Relaxed structures from a DFT study of an O vacancy holding one H in amorphous In-Mg oxide (In:Mg = 5:1)

They can include metastable forms and reference structures, such as a clean host or a free molecule. Learned potentials proposed many of the starting structures, and made any amorphous part.

A periodic cell (HIn50Mg10O84, charge +1), relaxed in r2SCAN:
145
Lattice="12.4123 0 0 0 12.4123 0 0 0 12.4123" pbc="T T T"
In 11.387 2.321 0.071
Mg 2.43 5.215 0.124
O 7.262 0.424 0.232
O 5.551 10.123 0.151
Mg 9.4 7.969 0.712
O 6.942 4.728 0.812
In 3.545 10.97 0.81
In 10.11 11.403 0.893
In 2.911 2.097 1.137
O 12.368 11.313 1.057
O 4.983 2.31 1.171
O 9.556 5.913 1.219
O 0.754 1.762 1.272
O 4.052 5.41 1.313
In 5.785 6.601 1.332
In 11.661 5.757 1.645
O 7.583 7.848 1.58
O 2.147 9.572 1.647
In 8.99 3.695 1.69
In 0.041 9.261 1.733
O 11.116 3.566 1.776
O 1.247 5.091 1.772
O 10.319 9.42 1.762
O 8.051 10.798 1.992
In 6.351 9.56 2.074
In 7.671 0.402 2.348
O 2.89 0.222 2.378
O 9.886 0.437 2.414
In 5.899 3.679 2.406
O 7.604 2.425 2.491
In 0.855 0.05 2.576
O 4.644 10.634 2.577
O 12.093 7.468 2.718
Mg 8.347 6.3 2.84
O 4.864 7.928 2.767
In 0.508 3.276 2.936
In 2.861 5.633 2.997
O 2.668 3.225 3.101
O 6.415 5.662 3.24
In 3.229 9.091 3.357
In 9.066 9.368 3.429
O 8.868 4.57 3.712
In 4.276 12.126 3.923
O 12.395 1.497 4.026
O 9.379 7.428 4.01
O 0.192 11.015 3.992
O 11.917 4.829 4.139
O 2.083 7.439 4.064
O 6.98 9.269 4.149
In 10.781 12.296 4.207
O 6.464 12.366 4.212
Mg 5.954 7.529 4.428
O 5.747 3.162 4.544
In 12.329 6.838 4.668
O 9.488 10.812 4.834
O 3.613 5.296 4.862
O 3.227 10.536 4.923
In 3.665 3.196 4.977
In 10.229 4.063 5.183
In 7.24 4.526 5.224
O 3.96 1.123 5.32
H 1.388 3.27 5.614
In 6.586 1.478 5.694
O 7.039 6.53 5.706
In 7.364 10.71 5.65
O 8.329 2.697 5.791
In 1.343 10.727 5.8
In 2.962 7.021 5.983
In 9.05 7.344 6.061
O 11.232 7.937 6.074
O 4.824 8.047 6.058
O 10.968 0.245 6.207
In 0.205 1.754 6.173
O 9.375 5.37 6.586
O 1.009 6.218 6.564
O 8.612 9.241 6.633
O 10.972 2.933 6.724
O 7.878 0.038 6.815
O 1.439 0.198 6.849
O 2.163 8.877 6.84
Mg 10.281 10.337 6.814
O 3.539 3.154 7.095
In 9.438 1.359 7.207
O 12.255 10.301 7.242
In 1.844 4.387 7.318
In 3.459 0.934 7.36
In 5.804 6.529 7.432
In 4.246 9.612 7.405
O 6.574 4.464 7.545
In 0.283 8.181 7.517
O 6.208 10.453 7.485
O 5.646 1.355 7.583
O 3.752 5.92 7.605
O 0.815 2.675 8.148
O 3.38 11.352 8.167
In 8.563 4.747 8.396
O 7.522 7.261 8.411
Mg 7.81 9.366 8.384
Mg 6.593 12.261 8.53
In 5.178 3.157 8.625
In 0.258 11.902 8.609
O 10.947 0.692 8.838
O 9.07 2.735 8.88
O 9.782 10.102 8.87
In 11.243 2.909 8.984
O 4.332 8.2 9.105
O 3.62 1.728 9.4
O 1.787 4.88 9.364
O 10.654 5.008 9.403
O 0.035 7.788 9.517
In 3.418 6.304 9.634
O 8.094 0.129 9.876
O 4.778 4.788 9.928
Mg 9.892 11.853 10.026
O 1.362 0.391 10.231
In 1.842 2.594 10.166
In 0.121 5.765 10.168
O 6.965 9.378 10.213
In 3.374 12.027 10.16
O 0 10.506 10.296
O 5.498 11.982 10.317
O 7.916 5.237 10.397
O 6.396 2.605 10.544
In 7.508 7.347 10.499
In 10.729 9.095 10.482
Mg 8.315 1.976 10.617
O 12.282 3.033 10.776
In 4.955 9.012 10.906
In 1.331 8.798 11.067
O 9.46 7.496 11.209
O 3.029 10.045 11.217
O 2.213 6.834 11.268
In 6.153 4.52 11.374
In 9.778 5.24 11.436
In 7.3 11.138 11.372
O 5.714 7.049 11.618
O 9.374 10.479 11.592
Mg 0.185 11.99 11.611
O 10.8 0.426 11.771
In 5.496 1.201 11.826
O 2.63 3.387 11.924
O 9.377 3.164 12.015
O 11.762 5.535 12.006
O 3.541 0.374 12.18
O 12.053 8.536 12.198

A periodic cell (HIn50Mg10O84, charge +1), relaxed in HSE06:
145
Lattice="12.4123 0 0 0 12.4123 0 0 0 12.4123" pbc="T T T"
In 11.397 2.312 0.066
Mg 2.401 5.219 0.116
O 5.533 10.101 0.163
O 7.198 0.369 0.287
Mg 9.371 7.952 0.73
O 6.915 4.729 0.797
In 3.551 10.97 0.813
In 10.13 11.388 0.901
In 2.899 2.097 1.135
O 12.372 11.299 1.068
O 4.962 2.347 1.157
O 9.558 5.895 1.216
O 0.749 1.751 1.287
O 3.993 5.505 1.291
In 5.772 6.588 1.345
In 11.666 5.748 1.618
O 7.56 7.831 1.591
In 9.012 3.703 1.681
In 0.049 9.233 1.689
O 2.147 9.588 1.666
O 11.123 3.563 1.759
O 1.232 5.071 1.781
O 10.326 9.4 1.753
O 8.049 10.772 2.011
In 6.347 9.557 2.085
O 2.89 0.229 2.38
In 7.683 0.376 2.37
O 9.882 0.381 2.441
O 7.643 2.407 2.449
In 5.945 3.638 2.397
In 0.864 0.041 2.58
O 4.648 10.644 2.576
O 12.114 7.448 2.693
Mg 8.334 6.29 2.841
O 4.899 7.944 2.795
In 0.499 3.263 2.939
In 2.854 5.601 2.995
O 2.656 3.221 3.103
O 6.411 5.609 3.227
In 3.237 9.084 3.347
In 9.067 9.387 3.424
O 8.879 4.564 3.718
In 4.267 12.121 3.926
O 12.393 1.493 4.03
O 9.342 7.449 3.989
O 0.199 11.051 4.021
O 2.111 7.421 4.059
O 11.924 4.814 4.153
O 6.988 9.302 4.172
In 10.799 12.276 4.222
O 6.46 12.385 4.219
O 5.749 3.14 4.535
Mg 5.978 7.58 4.457
In 12.393 6.813 4.637
O 9.493 10.805 4.847
O 3.593 5.274 4.859
O 3.196 10.537 4.884
In 3.669 3.183 4.968
In 10.235 4.099 5.202
In 7.23 4.518 5.191
O 3.933 1.113 5.32
H 1.379 3.252 5.616
In 6.589 1.478 5.706
O 7.055 6.515 5.689
In 7.385 10.708 5.677
O 8.307 2.714 5.804
In 1.349 10.733 5.809
In 2.989 7.012 5.983
In 9.083 7.355 6.031
O 11.275 7.878 6.029
O 4.836 8.053 6.084
O 10.953 0.253 6.212
In 0.198 1.745 6.173
O 9.394 5.399 6.607
O 1.053 6.206 6.551
O 10.965 2.929 6.71
O 8.64 9.229 6.657
O 7.883 0.048 6.823
O 2.169 8.875 6.828
Mg 10.272 10.38 6.849
O 1.426 0.193 6.871
O 3.533 3.158 7.084
In 9.437 1.376 7.196
O 12.251 10.297 7.236
In 1.832 4.37 7.307
In 3.455 0.934 7.358
In 5.829 6.512 7.413
In 0.29 8.179 7.48
In 4.257 9.597 7.452
O 6.219 10.451 7.492
O 5.64 1.367 7.582
O 6.579 4.463 7.562
O 3.797 5.939 7.609
O 0.801 2.677 8.144
O 3.418 11.362 8.169
In 8.565 4.74 8.384
O 7.473 7.288 8.431
Mg 7.801 9.367 8.393
Mg 6.586 12.273 8.542
In 5.159 3.163 8.62
In 0.239 11.904 8.615
O 10.939 0.695 8.839
O 9.082 2.746 8.865
O 9.771 10.123 8.892
In 11.248 2.912 8.982
O 4.256 8.232 9.156
O 1.772 4.889 9.337
O 3.599 1.735 9.382
O 10.672 5.003 9.404
O 0.035 7.804 9.476
In 3.416 6.291 9.623
O 8.086 0.153 9.904
O 4.759 4.77 9.944
Mg 9.881 11.874 10.042
In 0.128 5.798 10.149
O 1.368 0.378 10.229
In 1.831 2.585 10.167
O 6.954 9.388 10.23
In 3.381 12.035 10.164
O 12.406 10.512 10.281
O 5.497 12.007 10.329
O 7.935 5.25 10.38
In 7.512 7.36 10.505
In 10.72 9.118 10.494
Mg 8.312 2.012 10.586
O 6.393 2.612 10.558
O 12.275 3.001 10.77
In 4.951 8.999 10.931
In 1.341 8.806 11.008
O 2.183 6.828 11.227
O 9.454 7.513 11.22
O 3.02 10.055 11.227
In 6.171 4.536 11.351
In 9.791 5.24 11.416
In 7.29 11.147 11.373
O 5.736 7.048 11.622
O 9.368 10.503 11.602
Mg 0.19 11.976 11.613
O 10.817 0.42 11.796
In 5.502 1.209 11.843
O 2.588 3.382 11.93
O 9.387 3.175 12.006
O 11.763 5.556 11.982
O 3.553 0.373 12.187
O 12.082 8.555 12.155

A periodic cell (HIn50Mg10O84, charge +1), relaxed in r2SCAN:
145
Lattice="12.4123 0 0 0 12.4123 0 0 0 12.4123" pbc="T T T"
Mg 2.629 5.222 0.004
O 12.237 8.313 0.106
O 5.559 10.035 0.115
O 7.287 0.39 0.224
In 11.298 2.21 0.156
Mg 9.415 8.202 0.588
In 3.605 10.981 0.754
O 7.089 4.725 0.855
In 10.095 11.352 0.938
O 12.379 11.353 1.105
In 2.874 2.129 1.155
O 9.771 6.085 1.171
In 11.938 6.355 1.18
O 0.735 1.779 1.257
O 4.967 2.236 1.309
O 4.257 5.32 1.33
In 5.962 6.636 1.382
O 1.301 5.293 1.568
O 2.233 9.644 1.614
In 9.012 3.665 1.747
O 7.755 7.922 1.664
O 11.076 3.527 1.753
O 10.398 9.425 1.876
In 0.139 9.406 2.005
O 8.115 10.829 2.039
In 6.426 9.603 2.074
O 2.896 0.299 2.425
In 7.699 0.427 2.366
O 9.927 0.456 2.436
In 5.886 3.748 2.378
O 7.576 2.436 2.532
O 4.744 10.761 2.526
In 0.861 0.149 2.608
O 5.008 8.013 2.687
Mg 8.585 6.339 2.825
In 0.393 3.43 2.884
In 2.86 5.785 2.868
O 12.212 7.536 2.889
O 2.53 3.351 2.988
O 6.583 5.746 3.249
In 3.389 9.213 3.315
In 9.106 9.28 3.501
O 8.945 4.577 3.701
O 2.337 7.575 3.894
O 0.255 10.962 3.947
In 4.319 12.229 3.902
O 0.03 1.564 4.066
O 9.553 7.343 4.226
O 7.037 9.252 4.164
In 10.815 12.277 4.226
O 6.495 12.393 4.221
O 11.94 4.699 4.412
Mg 5.979 7.498 4.416
O 5.717 3.248 4.514
O 3.754 5.364 4.675
In 11.758 6.797 4.738
In 3.595 3.29 4.794
O 3.314 10.636 4.922
O 9.569 10.753 4.868
In 7.266 4.565 5.132
In 10.17 3.924 5.246
O 4.116 1.255 5.336
In 7.382 10.751 5.635
In 6.519 1.546 5.685
O 8.285 2.72 5.79
O 6.967 6.492 5.762
In 2.961 7.003 5.829
In 1.4 10.699 5.789
O 4.827 7.997 6.063
O 11.036 0.241 6.2
In 0.261 1.789 6.223
O 2.114 3.009 6.184
O 0.966 6.427 6.271
In 8.884 7.29 6.317
O 11.042 7.991 6.384
O 9.283 5.274 6.613
O 8.521 9.266 6.633
O 7.793 0.084 6.801
O 1.435 0.152 6.848
O 10.929 2.841 6.799
O 2.241 8.9 6.825
Mg 10.341 10.029 6.806
In 9.448 1.241 7.189
In 3.395 0.929 7.278
O 12.314 10.258 7.261
In 1.477 4.572 7.403
In 4.275 9.593 7.383
O 3.535 5.726 7.495
In 5.723 6.513 7.485
In 0.378 8.146 7.516
O 6.184 10.496 7.478
O 5.585 1.447 7.597
O 6.466 4.455 7.658
H 12.207 5.418 7.958
O 3.445 11.373 8.142
O 0.674 2.687 8.274
O 7.563 7.29 8.327
In 8.492 4.545 8.421
Mg 7.737 9.425 8.381
Mg 6.54 12.289 8.521
In 0.253 11.839 8.618
O 10.907 0.538 8.867
O 8.938 2.513 8.898
In 5.278 3.105 8.855
O 9.782 10.022 8.874
O 4.507 8.005 8.982
O 3.488 1.931 9.143
In 11.126 2.723 9.093
O 10.378 4.749 9.49
In 3.36 6.247 9.537
O 1.782 4.857 9.562
O 0.141 7.801 9.575
In 12.261 5.679 9.806
O 8.059 12.395 9.902
O 4.771 4.813 9.992
Mg 9.859 11.735 10.056
In 3.384 12.003 10.135
O 1.385 0.318 10.202
In 1.773 2.628 10.188
O 6.868 9.325 10.19
O 5.467 12.131 10.325
O 7.893 5.244 10.406
In 7.613 7.352 10.408
In 10.786 9.021 10.41
O 12.409 10.412 10.449
Mg 8.269 1.833 10.728
O 6.386 2.63 10.679
O 12.209 2.789 10.85
In 4.868 8.752 10.959
O 9.562 7.459 11.138
O 3.091 10.021 11.146
In 1.392 8.728 11.227
In 6.171 4.628 11.444
O 2.748 7.069 11.369
In 7.22 11.058 11.371
In 9.741 5.169 11.535
Mg 0.177 11.993 11.641
O 5.913 6.986 11.681
O 9.333 10.233 11.712
O 10.712 0.308 11.782
O 11.819 5.46 11.755
In 5.484 1.207 11.948
O 2.741 3.348 11.894
O 9.318 3.085 12.062
O 3.504 0.388 12.166

A periodic cell (HIn50Mg10O84, charge +1), relaxed in HSE06:
145
Lattice="12.4123 0 0 0 12.4123 0 0 0 12.4123" pbc="T T T"
Mg 2.618 5.22 0.014
In 11.329 2.215 0.132
O 12.29 8.319 0.124
O 5.558 10.02 0.129
O 7.209 0.321 0.292
Mg 9.418 8.186 0.605
In 3.633 10.969 0.782
O 7.083 4.728 0.851
In 10.109 11.353 0.951
In 2.85 2.136 1.129
O 12.38 11.352 1.123
O 0.736 1.756 1.25
O 4.931 2.305 1.214
O 9.807 6.107 1.159
In 11.967 6.388 1.167
O 4.244 5.349 1.343
In 5.955 6.638 1.383
O 1.295 5.311 1.581
In 9.014 3.616 1.745
O 7.751 7.909 1.663
O 2.247 9.699 1.684
O 11.067 3.472 1.756
O 10.405 9.423 1.872
In 0.156 9.412 1.999
In 6.435 9.601 2.088
O 8.12 10.806 2.073
In 5.87 3.734 2.338
O 2.916 0.339 2.448
In 7.693 0.399 2.398
O 9.901 0.412 2.473
O 7.552 2.414 2.494
In 0.889 0.144 2.61
O 4.766 10.776 2.55
O 5.041 8.029 2.701
Mg 8.6 6.328 2.799
In 0.371 3.415 2.905
In 2.85 5.776 2.877
O 12.235 7.557 2.893
O 2.502 3.347 2.965
O 6.577 5.731 3.234
In 3.416 9.218 3.341
In 9.117 9.282 3.5
O 8.944 4.56 3.676
O 2.392 7.568 3.903
In 4.311 12.24 3.927
O 0.025 1.539 4.048
O 0.27 10.982 3.966
O 9.546 7.342 4.211
O 7.06 9.26 4.186
In 10.839 12.248 4.232
O 6.477 0.002 4.252
O 11.894 4.726 4.388
Mg 6.009 7.511 4.427
O 5.674 3.219 4.471
O 3.728 5.335 4.678
In 11.772 6.812 4.725
In 3.545 3.272 4.778
O 3.307 10.652 4.918
O 9.583 10.735 4.882
In 7.228 4.548 5.025
In 10.148 3.972 5.269
O 4.058 1.265 5.373
In 6.52 1.561 5.705
In 7.407 10.748 5.655
O 8.236 2.78 5.79
O 6.981 6.439 5.755
In 2.987 6.988 5.835
In 1.411 10.708 5.801
O 1.943 3.125 6.036
O 4.851 7.992 6.074
O 11.047 0.245 6.193
In 0.261 1.775 6.204
O 0.985 6.451 6.274
In 8.889 7.286 6.288
O 11.067 8.007 6.351
O 8.53 9.245 6.646
O 9.346 5.318 6.665
O 7.814 0.098 6.795
O 10.913 2.826 6.764
O 2.256 8.907 6.82
Mg 10.351 10.011 6.808
O 1.454 0.153 6.867
In 9.47 1.236 7.183
In 3.444 0.843 7.317
O 12.326 10.266 7.269
In 1.386 4.578 7.363
In 4.296 9.555 7.419
O 3.62 5.758 7.502
In 5.736 6.481 7.472
In 0.391 8.158 7.497
O 6.195 10.499 7.476
O 5.597 1.434 7.607
O 6.47 4.455 7.751
H 12.138 5.41 7.928
O 0.661 2.671 8.248
O 3.469 11.329 8.184
O 7.524 7.297 8.339
In 8.503 4.556 8.419
Mg 7.729 9.414 8.382
Mg 6.554 12.287 8.533
In 0.242 11.849 8.619
O 10.903 0.543 8.868
O 8.96 2.527 8.87
In 5.271 3.098 8.873
O 9.775 10.046 8.874
O 4.481 8.027 9.025
O 3.473 1.966 9.091
In 11.132 2.734 9.071
O 10.386 4.745 9.504
O 1.763 4.872 9.471
In 3.378 6.219 9.536
O 0.116 7.804 9.545
In 12.26 5.691 9.792
O 8.053 0.014 9.938
In 1.767 2.639 10.148
O 4.731 4.764 10.066
Mg 9.852 11.758 10.072
O 1.396 0.293 10.195
O 6.885 9.337 10.204
In 3.372 11.944 10.176
O 5.454 12.13 10.325
O 7.92 5.26 10.419
In 7.615 7.358 10.411
In 10.767 9.05 10.399
O 12.408 10.396 10.452
Mg 8.284 1.884 10.679
O 6.398 2.623 10.68
O 12.21 2.787 10.821
In 4.893 8.764 10.964
O 9.558 7.497 11.138
In 1.387 8.697 11.188
O 3.087 9.986 11.18
O 2.685 7.016 11.337
In 6.203 4.624 11.433
In 7.226 11.064 11.383
In 9.763 5.175 11.544
Mg 0.183 11.973 11.648
O 11.826 5.492 11.742
O 5.922 6.997 11.682
O 9.338 10.281 11.71
O 10.735 0.312 11.803
In 5.488 1.195 11.939
O 2.664 3.352 11.879
O 9.33 3.094 12.057
O 3.515 0.356 12.18

A periodic cell (HIn50Mg10O84, charge +1), relaxed in r2SCAN:
145
Lattice="12.4123 0 0 0 12.4123 0 0 0 12.4123" pbc="T T T"
In 11.345 2.214 0.118
O 5.601 10.03 0.078
Mg 2.633 5.041 0.15
O 12.148 8.141 0.296
O 6.962 4.79 0.67
Mg 9.509 8.096 0.666
In 3.653 10.854 0.718
O 0.702 1.251 0.975
In 10.114 11.308 0.982
In 2.784 1.827 1.193
O 9.741 6.009 1.219
In 5.948 6.662 1.23
O 4.913 2.032 1.285
O 7.868 11.073 1.339
O 12.273 11.121 1.27
O 4.257 5.267 1.38
In 11.935 6.167 1.364
O 2.228 9.392 1.388
O 7.699 7.914 1.524
In 9.133 3.808 1.715
O 11.24 3.493 1.808
O 1.403 5.246 1.828
O 10.249 9.378 2.04
In 6.54 9.63 2.005
In 7.678 0.602 2.08
O 9.86 0.647 2.126
In 5.795 3.705 2.103
In 0.073 9.237 2.205
O 7.59 2.606 2.388
O 2.795 12.388 2.394
O 4.762 10.634 2.53
O 4.744 7.821 2.687
In 0.723 12.388 2.739
Mg 8.572 6.431 2.832
In 3.014 6.167 2.855
O 2.351 2.795 3.143
In 0.413 3.476 3.105
O 12.103 7.356 3.066
O 6.6 5.928 3.166
In 3.298 9.3 3.325
O 8.956 4.654 3.695
In 4.342 12.222 3.826
In 9.241 9.284 3.864
O 0.685 10.571 3.927
O 2.209 7.737 4.027
O 7.043 9.275 4.049
O 6.453 0.168 4.065
O 12.289 1.374 4.146
O 8.979 11.277 4.116
In 10.196 0.516 4.224
O 5.61 3.329 4.256
O 9.53 7.311 4.34
Mg 5.994 7.576 4.359
H 9.423 2.11 4.454
O 11.876 4.535 4.67
O 3.278 5.285 4.704
In 3.579 3.237 4.786
In 7.107 4.717 4.819
In 11.707 6.629 4.947
O 3.523 10.609 5.074
O 4.112 1.212 5.274
In 9.963 3.801 5.337
In 7.334 10.961 5.45
In 6.432 1.702 5.651
O 7.002 6.544 5.778
In 2.886 7.032 5.897
In 1.507 10.631 5.854
O 4.809 8.013 5.963
O 7.822 3.262 6.141
O 10.76 12.204 6.179
In 12.3 1.366 6.331
O 8.784 9.528 6.318
In 8.934 7.354 6.431
O 11.125 8.067 6.41
O 7.729 0.284 6.65
O 0.898 6.279 6.572
O 9.543 5.367 6.741
O 1.458 0.125 6.847
O 10.601 2.499 6.833
O 3.317 3.169 6.89
O 2.261 8.852 6.887
Mg 10.56 10.226 6.926
In 4.325 9.711 7.158
In 3.403 0.996 7.273
In 1.775 4.486 7.346
O 6.276 10.55 7.332
O 0.07 10.24 7.432
In 5.736 6.73 7.484
O 5.545 1.514 7.605
O 3.568 5.92 7.581
In 0.399 8.126 7.646
In 9.383 0.89 7.683
O 0.666 2.752 7.812
In 8.325 4.388 8.141
O 6.266 4.779 8.087
O 3.504 11.396 8.111
O 7.665 7.613 8.199
Mg 7.921 9.649 8.247
Mg 6.495 12.355 8.463
In 4.978 3.233 8.733
O 11.123 0.51 8.875
In 11.227 2.959 8.928
O 4.587 8.053 8.944
O 9.921 10.053 8.855
In 0.412 11.694 8.855
O 9.072 2.651 9.04
O 3.502 1.762 9.347
O 1.786 4.739 9.433
O 10.853 4.997 9.397
O 8.256 0.058 9.577
In 3.392 6.31 9.627
O 0.147 7.812 9.677
O 7.085 9.492 10.13
In 3.461 11.953 10.124
O 8.068 5.345 10.184
In 0.212 5.788 10.221
Mg 10.011 11.771 10.172
O 1.456 0.268 10.331
In 1.807 2.538 10.272
O 4.438 4.677 10.284
In 7.771 7.471 10.29
O 5.585 12.064 10.288
O 6.364 2.712 10.469
In 10.872 9.041 10.461
O 12.234 2.719 10.711
O 0.111 10.379 10.705
Mg 8.264 1.91 10.759
In 5.1 8.962 10.762
In 6.293 4.738 11.133
O 3.172 9.92 11.093
O 9.651 7.461 11.176
In 9.866 5.181 11.333
O 2.282 6.756 11.362
O 5.959 7.057 11.469
In 7.353 11.162 11.472
In 1.441 8.747 11.623
O 9.472 10.296 11.631
O 10.787 0.295 11.797
In 5.435 1.324 11.752
Mg 0.286 12.078 11.933
O 11.876 5.205 11.989
O 3.596 0.268 12.145
O 2.577 3.195 12.07
O 9.416 3.197 12.056
O 7.402 0.768 12.267

A periodic cell (HIn50Mg10O84, charge +1), relaxed in HSE06:
145
Lattice="12.4123 0 0 0 12.4123 0 0 0 12.4123" pbc="T T T"
In 11.366 2.21 0.069
O 5.61 10.039 0.057
Mg 2.602 5.07 0.151
O 12.229 8.146 0.325
O 6.875 4.809 0.678
Mg 9.482 8.061 0.683
In 3.681 10.877 0.693
O 0.713 1.242 0.954
In 10.121 11.295 0.976
In 2.773 1.855 1.194
O 4.884 2.103 1.233
O 9.757 5.983 1.242
In 5.927 6.672 1.255
O 12.273 11.124 1.273
In 11.918 6.216 1.352
O 2.269 9.448 1.405
O 7.864 11.045 1.373
O 4.172 5.348 1.46
O 7.726 7.891 1.564
In 9.152 3.765 1.728
O 11.21 3.382 1.802
O 1.293 5.172 1.798
O 10.278 9.351 2.002
In 6.515 9.604 2.017
In 7.68 0.577 2.083
In 5.793 3.706 2.119
O 9.831 0.579 2.162
In 0.104 9.253 2.207
O 7.576 2.586 2.331
O 2.797 0.053 2.431
O 4.78 10.727 2.491
O 4.998 8.038 2.619
In 0.738 12.384 2.724
Mg 8.552 6.397 2.836
In 2.825 5.952 2.933
O 2.331 2.864 3.138
In 0.35 3.421 3.117
O 12.187 7.365 3.086
O 6.564 5.915 3.19
In 3.397 9.278 3.261
O 8.915 4.619 3.693
In 9.231 9.254 3.783
In 4.35 12.219 3.84
O 0.658 10.588 3.929
O 2.39 7.681 3.967
O 6.476 0.173 4.086
O 12.29 1.362 4.142
O 7.088 9.313 4.077
In 10.203 0.499 4.243
O 9.079 11.209 4.21
O 5.578 3.343 4.252
O 9.528 7.304 4.33
Mg 6.047 7.617 4.367
H 9.413 2.085 4.451
O 11.812 4.546 4.63
In 3.565 3.182 4.806
In 7.08 4.721 4.835
O 3.074 5.189 4.811
In 11.682 6.627 4.939
O 3.524 10.582 5.032
O 4.122 1.19 5.292
In 9.93 3.801 5.346
In 7.394 10.949 5.479
In 6.444 1.682 5.666
O 7.001 6.548 5.788
In 1.508 10.643 5.831
In 2.898 7.049 5.905
O 4.821 8.012 5.972
O 7.793 3.26 6.128
O 10.771 12.228 6.204
In 12.296 1.367 6.331
In 8.93 7.362 6.433
O 11.12 8.043 6.404
O 8.775 9.505 6.394
O 0.906 6.302 6.559
O 7.747 0.281 6.663
O 9.503 5.364 6.742
O 1.464 0.128 6.832
O 10.582 2.496 6.822
O 3.334 3.15 6.912
O 2.256 8.867 6.853
Mg 10.549 10.24 6.928
In 4.332 9.735 7.116
In 3.406 0.993 7.289
In 1.808 4.505 7.309
O 6.275 10.55 7.33
O 0.072 10.243 7.418
In 5.745 6.739 7.501
O 5.55 1.509 7.612
O 3.577 5.934 7.573
In 0.392 8.133 7.625
In 9.388 0.898 7.701
O 0.643 2.805 7.731
In 8.31 4.393 8.15
O 6.266 4.779 8.092
O 3.526 11.4 8.104
O 7.663 7.594 8.225
Mg 7.917 9.635 8.264
Mg 6.5 12.351 8.47
In 4.987 3.224 8.732
O 11.128 0.519 8.882
In 11.239 2.988 8.89
O 9.934 10.073 8.87
In 0.387 11.685 8.854
O 9.084 2.674 9.038
O 4.591 8.025 8.968
O 3.494 1.769 9.352
O 1.775 4.751 9.401
O 10.858 5 9.396
O 8.262 0.087 9.57
In 3.393 6.293 9.617
O 0.126 7.812 9.649
O 7.089 9.488 10.141
In 3.466 11.955 10.117
O 8.067 5.351 10.207
In 0.21 5.797 10.2
Mg 10.001 11.789 10.179
O 1.46 0.248 10.309
In 1.821 2.549 10.284
O 4.45 4.676 10.267
In 7.772 7.471 10.308
O 5.581 12.077 10.29
O 6.363 2.718 10.482
In 10.86 9.055 10.456
Mg 8.256 1.91 10.748
O 12.246 2.73 10.671
O 0.114 10.361 10.709
In 5.108 8.951 10.764
In 6.288 4.743 11.13
O 3.182 9.92 11.089
O 9.651 7.48 11.19
In 9.873 5.166 11.319
O 2.28 6.764 11.335
O 5.973 7.068 11.492
In 7.345 11.146 11.492
In 1.458 8.753 11.599
O 9.463 10.332 11.621
O 10.801 0.295 11.804
In 5.444 1.322 11.753
Mg 0.293 12.067 11.929
O 11.861 5.255 11.973
O 3.598 0.281 12.139
O 2.547 3.227 12.076
O 9.419 3.203 12.054
O 7.394 0.738 12.27
